## indium gallium oxide (amorphous, 1 In per 1 Ga), In atom (bonded to 5 O; 3.66 Å from the defect) at interstitial H (charge -1; as a hydroxyl; nearest metals Ga at 2.4 Å, Ga at 2.5 Å, In at 2.7 Å, In at 2.7 Å and Ga at 2.7 Å)
LAK on r²SCAN geometries results
remark: such values missed their lab check, which had only other elements; a learned potential made the glass; metals trap two of the electrons, and in HSE06 such forms are almost never as stable as charge +1; includes a lasting rearrangement of the glass
¹¹⁵In quadrupole coupling C_Q (eQV_zz/h): -73 MHz

## amorphous InGaZnO4 of low density (5.53 g/cm³), In atom (bonded to 5 O; 3.67 Å from the defect) at an O vacancy (charge 0; the missing O was bonded to 2 In and 1 Ga; nearest metals Ga at 1.2 Å, In at 1.8 Å, In at 2.6 Å, Ga at 3.3 Å and Zn at 3.6 Å)
HSE06 on r²SCAN geometries results
remark: such values missed their lab check, which had only other elements; a learned potential made the glass
¹¹⁵In quadrupole coupling C_Q (eQV_zz/h): -285 MHz

## indium zinc oxide (amorphous, 1 In per 1 Zn), In atom (bonded to 6 O; 3.74 Å from the defect) at an O vacancy (charge 0; the missing O was bonded to 1 In and 3 Zn; nearest metals Zn at 1.5 Å, Zn at 1.7 Å, Zn at 1.7 Å, Zn at 2.7 Å and In at 3.0 Å)
LAK on r²SCAN geometries results
remark: such values missed their lab check, which had only other elements; a learned potential made the glass; it may ionize in a larger cell; includes a lasting rearrangement of the glass
¹¹⁵In quadrupole coupling C_Q (eQV_zz/h): -137 MHz

## amorphous In-Ga-Zn oxide (In:Ga:Zn = 3:1:1), In atom (bonded to 5 O at 2.03 to 2.38 Å), defect-free, quenched sample 1
HSE06 on r²SCAN geometries results
remark: such values missed their lab check, which had only other elements; a learned potential made the glass; the sign means little, as η is near 1
¹¹⁵In quadrupole coupling C_Q (eQV_zz/h): -116 MHz

## amorphous In-Ga-Zn oxide (In:Ga:Zn = 4:2:3), In atom (bonded to 5 O; 3.10 Å from the defect) at interstitial H (charge +1; as a hydroxyl; nearest metals Zn at 2.5 Å, In at 2.6 Å, In at 2.9 Å, In at 3.1 Å and Ga at 3.2 Å)
r2SCAN meta-GGA results
remark: such values missed their lab check, which had only other elements; a learned potential made the glass
¹¹⁵In quadrupole coupling C_Q (eQV_zz/h): -329 MHz
η (EFG): 0.22

## non-crystalline In–Ga–Zn oxide with [In]:[Ga]:[Zn] = 2:2:1, In atom (bonded to 6 O and 1 H; to 6 O without the defect; 2.02 Å from the defect) at interstitial H (charge -1; as H on metal; nearest metals In at 1.8 Å, In at 2.0 Å, Ga at 2.8 Å, In at 3.1 Å and Zn at 3.2 Å)
HSE06 on r²SCAN geometries results
remark: such values missed their lab check, which had only other elements; a learned potential made the glass; usually not the lowest form at this charge
¹¹⁵In quadrupole coupling C_Q (eQV_zz/h): 163 MHz

## indium gallium oxide (amorphous, 3 In per 1 Ga), In atom (with a share of the trapped electrons; neighbours O at 2.08, 2.10, 2.19, 2.27 and 2.38 Å; nearest metal In at 3.05 Å; 5.49 Å from the defect) at interstitial H (charge -1; as a hydroxyl; nearest metals In at 2.6 Å, Ga at 2.6 Å, In at 2.8 Å, In at 2.8 Å and In at 3.1 Å)
LAK on r²SCAN geometries results
remark: such values missed their lab check, which had only other elements; a learned potential made the glass; it may ionize in a larger cell; metals trap two of the electrons, and in HSE06 such forms are almost never as stable as charge +1; includes a lasting rearrangement of the glass
¹¹⁵In quadrupole coupling C_Q (eQV_zz/h): -225 MHz
η (EFG): 0.72

## non-crystalline In–Ga–Zn oxide with [In]:[Ga]:[Zn] = 2:1:1, In atom (bonded to 6 O; 3.50 Å from the defect) at interstitial H (charge +1; as a hydroxyl; nearest metals Zn at 2.3 Å, In at 2.6 Å, In at 2.7 Å, In at 2.9 Å and In at 2.9 Å)
HSE06 on r²SCAN geometries results
remark: such values missed their lab check, which had only other elements; a learned potential made the glass
¹¹⁵In quadrupole coupling C_Q (eQV_zz/h): 284 MHz

## indium gallium oxide (amorphous, 1 In per 2 Ga), In atom (bonded to 5 O at 2.07 to 2.21 Å), pristine, quenched model 2
LAK on r²SCAN geometries results
remark: such values missed their lab check, which had only other elements; a learned potential made the glass
¹¹⁵In quadrupole coupling C_Q (eQV_zz/h): -183 MHz

## non-crystalline In–Ga–Zn oxide with [In]:[Ga]:[Zn] = 10:1:1, In atom (bonded to 6 O; 3.14 Å from the defect) at interstitial H (charge -1; as a hydroxyl; nearest metals In at 2.4 Å, In at 2.5 Å, In at 2.6 Å, In at 2.9 Å and In at 3.1 Å)
LAK on r²SCAN geometries results
remark: such values missed their lab check, which had only other elements; a learned potential made the glass; it may ionize in a larger cell; metals trap two of the electrons, and in HSE06 such forms are almost never as stable as charge +1
¹¹⁵In quadrupole coupling C_Q (eQV_zz/h): -120 MHz

## non-crystalline In–Ga–Zn oxide with [In]:[Ga]:[Zn] = 5:1:6, In atom (bonded to 6 O; 3.99 Å from the defect) at interstitial H (charge -1; as a hydroxyl; nearest metals Zn at 2.1 Å, In at 2.4 Å, Zn at 2.5 Å, Zn at 2.6 Å and Zn at 2.9 Å)
r2SCAN meta-GGA results
remark: such values missed their lab check, which had only other elements; a learned potential made the glass; the structure isn't a minimum in HSE06; it may ionize in a larger cell; metals trap two of the electrons, and in HSE06 such forms are almost never as stable as charge +1; includes a lasting rearrangement of the glass
¹¹⁵In quadrupole coupling C_Q (eQV_zz/h): 139 MHz
η (EFG): 0.77

## indium gallium oxide (amorphous, 2 In per 1 Ga), In atom (bonded to 6 O at 2.14 to 2.55 Å), pristine, quenched model 1
LAK on r²SCAN geometries results
remark: such values missed their lab check, which had only other elements; a learned potential made the glass
¹¹⁵In quadrupole coupling C_Q (eQV_zz/h): -152 MHz